Simulation summary

crystal  space group  theory  mean atomic volume [A^3/atom]
ZnGaAlSeS₂Te  P1  r2SCAN+SOC  24